Simulation summary

We ran r²SCAN on rhombohedral GaRu3Y2 (No. 166) and found that its field gradient Vzz (Ga) is -7.23 ×10²¹ V/m², its field gradient's asymmetry (Ga) is 0.00, its quadrupole coupling size (Ga) is 29.9 MHz and its highest NQR line (Ga) is 15.0 MHz.